Simulation summary

With HSE06, we obtain for the (010) surface plane of monoclinic Co2Pt4CuAl [Cm] (d_slab = 6.8 Å) (remark: doubtful: it includes the strain energy of another functional's geometry) a γ_surf of 1.81 J m-2. Calculations on the (100) surface plane of tetragonal TaWAu [P4/nmm] (d_slab = 8.2 Å) with GGA-PBEsol yield a γ_surf of 2.71 J m-2. Calculations on the (110) surface plane of tetragonal Ti3Co2Al [P4/mmm] (d_slab = 8.0 Å) with r²SCAN (remark: doubtful: it includes the strain energy of another functional's geometry) yield a γ_surf of 1.98 J m-2. With PET-OMAD-S (machine-learned potential), we obtain for the (010) surface of Zr8CN2 [C2/m] (3.8 Å film) a γ_surf of 1.76 J m-2. Calculations on the (001) surface plane of tetragonal Li2O [P42/mnm] (d_slab = 13.8 Å) with rev-vdW-DF2 (remark: doubtful: it includes the strain energy of another functional's geometry) yield a γ_surf of 1.29 J m-2. Calculations on the (101) surface of Au2Sn [I4/mmm] (13.6 Å film) with WC (remark: doubtful: it includes the strain energy of another functional's geometry) yield a γ_surf of 0.73 J m-2. Calculations on the (10-10) surface of Ba2IrNiZn6 [R-3m] (7.6 Å film) with r2SCAN+rVV10 yield a γ_surf of 1.13 J m-2. With LDA, we obtain for the (101) surface of Y5PtAu4 [P4/mmm] (10.4 Å film) (remark: doubtful: it includes the strain energy of another functional's geometry) a γ_surf of 1.72 J m-2.